According to MACE-MPA-0 (machine-learned potential), TaRhAl2 [P4/mmm] has an E_form of -0.5 eV atom⁻¹.
At the DFT (PBEsol) level, GaB₂P₃ [P3m1, No. 156] shows an E_form of -0.2 eV atom⁻¹.
At the MACE-MPA-0 (machine-learned potential) level, TiWN₂ [P6̄m2, No. 187] shows an E_form of -0.9 eV atom⁻¹.
According to optB88-vdW, CsCl-type MgAu has an E_form of -0.6 eV atom⁻¹.
At the DFT (PBE) level, Ru3Cu [P-6m2] shows an E_form of 0.1 eV atom⁻¹.
According to DFT (PBEsol), Hf₂TaC₂N [P3̄m1, No. 164] has an E_form of -1.3 eV atom⁻¹.
At the r2SCAN+D3(BJ) level, CdHgS₂ [P3m1, No. 156] shows an E_form of -0.5 eV atom⁻¹.
In the lab, Si2N2O (Cmc21) shows a formation enthalpy of -925 kJ/mol (sinoite, 298.15 K). At the revPBE level, sinoite (Si₂N₂O) (remark: doubtful: it includes the strain energy of another functional's geometry) shows an E_form of -1.6 eV atom⁻¹.